r2SCAN run on amorphous In-Ga-Zn oxide (In:Ga:Zn = 1:3:2), Ga atom (bonded to 5 O at 1.84 to 2.08 Å) (the higher in coupling of 2 such), defect-free, quenched sample 3 (remark: such values missed their lab check; a learned potential made the glass) finished: nuclear quadrupole coupling constant C_Q of ⁷¹Ga = -9.8 MHz, electric field gradient asymmetry parameter = 0.80
PBEsol ΔSCF on r2SCAN+rVV10 geometries run on α-cristobalite SiO2(101) with 4.9 Q³ silanols/nm², C atom (in C3H10HfNO2; bonded to 3 H and C) of the adsorbed product of the step O-Hf(NEtMe)2(OH)* + H2O → O-Hf(NEtMe)(OH)2* + HNEtMe (earlier: Hf(NEtMe)4 binds at O-H and loses NEtMe as HNEtMe, then H2O replaces the grafted group's NEtMe with OH, releasing HNEtMe), adsorption density 0.61 nm⁻² (remark: not checked against measurements; the product may have lower forms) finished: C 1s core-level shift vs. C bound to 3 H and another C in gas-phase TEMAH = 0.21 eV
r2SCAN run on low-density a-InGaZnO4 model with ρ = 5.24 g·cm⁻³, O atom (bonded to 2 Ga and 1 Zn; 3.46 Å from the defect) at an O vacancy (charge 0; the missing O was bonded to 2 In, 1 Ga and 1 Zn; nearest metals Ga at 1.6 Å, Zn at 1.7 Å, In at 2.5 Å, In at 3.2 Å and Ga at 3.8 Å) (remark: such values missed their lab check; a learned potential made the glass) finished: C_Q(¹⁷O) = 4.82 MHz, electric field gradient asymmetry parameter = 0.50
HSE06 run on β-Ga2O3 in C2/m, vacancy of Ga, on the Ga site with 4 O neighbours at a mean 1.84 Å, net spin 2 μB at charge -1 and 1 μB at charge -2, in a metastable form at charge -2 (remark: one charge is never the lowest (negative U); such values missed their lab check) finished: ΔE_rel at q = -1, initial geometry q = -2 = 1.24 eV, Huang–Rhys factor in charge state -1, starting from the geometry of charge state -2 = 30, ħω_eff, charge state q = -1, along the -1/-2 configuration coordinate = 35 meV, ΔE_rel at q = -2, initial geometry q = -1 = 1.25 eV, Huang–Rhys factor in charge state -2, starting from the geometry of charge state -1 = 28, ħω_eff, charge state q = -2, along the -1/-2 configuration coordinate = 39 meV
r2SCAN run on t-phase ZrO2 (P42/nmc) with 6.25% Sc (cation-site basis) and 1.56% compensating O vacancies (O-site basis), Zr30Sc2O63 SQS supercell, one configuration, matched to the polar phase's (001) plane at -2% biaxial strain, own lowest-energy orientation (remark: the same calculation in r2SCAN+rVV10 missed its lab check) finished: average low-frequency dielectric constant at constant strain = 39.8, static κ normal to the film at fixed strain, in-plane fourfold axis = 53.7, lowest principal static κ at fixed strain = 19.3, intermediate principal low-frequency dielectric constant at constant strain, ionic plus electronic = 45.7, largest eigenvalue of the static dielectric tensor at fixed strain = 54.5
r2SCAN+rVV10 run on hydrogenated amorphous SiC with 42 atomic percent hydrogen (simulated as Si40C44H60), one He atom, static structure, most stable location in one simulation box, center-to-nearest-atom distance in undisturbed glass: 2.89 Å, shortest contact: He···H 2.89 Å (remark: the glass is a bond-switching model) finished: atoms-in-molecules (AIM) charge on helium = -0.01 e, max. glass-atom displacement = 0.01 angstrom, glass strain energy = 0.00 eV
rev-vdW-DF2 run on fragmentation of adsorbed Si3H8 into adsorbed SiH3SiHSiH3 and one hydrogen adatom on the Si-terminated (111) face of C54 TiSi2 precovered with chlorine at an areal density of 10.3 atoms/nm², periodic surface cell of 1.36 square nanometres (remark: this method missed its lab check on clean surfaces' barriers; the layer has a lower arrangement that the search missed; the surface itself rearranges; counts from the reactant's rearranged layer; the top may be too high, as its layer is in a higher form than the reactant's; may include a further rebuilding of the surface; the clean surface was searched harder than the layer; it binds differently on the clean surface; the clean surface's value is doubtful) finished: ΔE_TS relative to the clean surface (gas-phase reference for both) = 2.31 eV
RPBE ΔSCF on r2SCAN+rVV10 geometries run on gaseous trimethoxo(pentamethylcyclopentadienyl)titanium (Ti(C5Me5)(OMe)3), Ti atom (bonded to 3 O and 5 C), free gas-phase molecule (remark: less sure for a transition metal in a compound) finished: ΔE_B(Ti 2p3/2) relative to Ti bound to 4 Cl in TiCl4(g) = -3.33 eV
RPBE//r2SCAN+rVV10 run on Si(001)-(2×1)-H surface with the in-plane lattice strained −3.0% from its unstrained value, reaction Ge2H6(g) + H* → GeH3* + GeH4(g) (exchange with a surface group; the two bonds swap partners) at a surface Si atom, 2.22 nm² simulation cell (remark: not checked against measurements; a lower path may exist) finished: surface reaction barrier from the adsorbed reactant, E_act = 2.67 eV, saddle-point energy relative to the separated reactants = 3.09 eV, reverse activation barrier measured from the adsorbed final state = 2.85 eV, E_a,overall incl. desorption (largest energy increase from any state to a later one) = 3.09 eV
r2SCAN on r2SCAN+rVV10 geometries run on 2H-WSe2:Ta (P63/mmc, 12.5% W-site substitution, [Ta] = 2.0×10²¹ cm⁻³), neutral impurities arranged periodically in the bulk layered host, at the pure host's r2SCAN+rVV10 lattice constants (remark: the same calculation in HSE06 missed its lab check) finished: spin-orbit-induced change in the Drude effective mass of the dopant-free host with the same number of holes in rigid bands = 9 %
B2GP-PLYP-D3(BJ)//ωB97X-D3(BJ) run on gas-phase ion-pair formation e⁻ + AsH2(tBu) → AsH(tBu)⁺ (rearranged) + H⁻ + e⁻ (remark: not checked against measurements) finished: thermochemical onset at 0 K = 10.21 eV
LDA run on antipolar orthorhombic (Pbca) ZrO2 with Al on 6.25% of the cation sites, Ce on 3.12% of the cation sites and compensating vacancies on 1.56% of the O sites, stress-free, one quasi-random Zr29Al2CeO63 cell (remark: not checked against measurements) finished: E − E_Pca2_1 = -5.5 meV per formula unit
RPBE run on As_Si substitutional defect at the Σ11 (113) symmetric [1-10]-tilt grain boundary in fluorite CoSi2, one impurity atom per 0.94 nm² (remark: not checked against measurements) finished: energy change on moving the solute from a substitutional site in bulk CoSi2 to the most stable segregation site = -0.21 eV
r2SCAN+rVV10//rev-vdW-DF2 run on the reaction Al(C2H5)2Cl* → Al(C2H5)2* + Cl* on Al/Ni-terminated NiAl(110) (remark: this method puts whole depositions too far uphill) finished: surface reaction energy ΔE, each adsorbate in its own cell = 0.05 eV
r2SCAN run on B at the Σ7 (321)[-111] symmetric tilt grain boundary in fcc Rh, one solute atom per 0.81 nm² (remark: not checked against measurements; the host has moments that may be an artifact) finished: surface binding energy of the solute relative to an interstitial site in bulk Rh, negative for binding, at the most stable site on either fracture surface = -0.93 eV
PBEsol ΔSCF on r2SCAN geometries run on corundum (Al2O3), Si atom occupying an Al lattice site neighboring an Al monovacancy, charge -2, atom: O with 3 Al at 1.76 to 1.84 Å, 2.1 Å from the defect (remark: such values missed their lab check) finished: E_B(O 1s) − E_B(O 1s, perfect crystal) = -1.64 eV